According to DFT (r2SCAN), Sn substituting for Sc in ScAlO3 perovskite (Pnma) (1 in 8) has a unit-cell parameter a of 5.242 Å, a b lattice parameter of 7.242 Å, a cell length c of 4.962 Å, an average of the 8 shortest interatomic distances from the doping site of 2.374 Å and a ΔV/V (per-atom volumes) of 1.458 %.
At the DFT-PBEsol level, rock-salt tin(II) selenide shows a unit-cell parameter a of 5.944 Å. As measured, it has a = 6.02 Å (halite, 298 K).